* Ra2YMoO6 in Fm-3m, #225: HSE06 (remark: without LO-TO splitting) highest-frequency Γ mode without LO–TO splitting 765 cm^-1
* CaBi2HfO6 in R3, #146, (0001) biaxial strain, ε = -3.6%: MACE-MPA-0 (machine-learned potential) minimum optical phonon frequency ω_min at the Γ point (imaginary modes negative) 78.50 cm^-1